Calculated properties

* Al6C3N2 (space group R-3m), (0001) surface: DFT-r2SCAN surface energy per unit area 1.17 J m-2
* Zr2ZnAs (space group P21/m), (012) surface: DFT-r2SCAN surface energy per unit area 1.50 J m-2
* K3SbO4 (space group P2/c), (010) surface: DFT-r2SCAN surface energy per unit area 0.36 J m-2
* A15 Nb3Ga(111) (space group No. 223): DFT-PBEsol surface energy per unit area 2.17 J m-2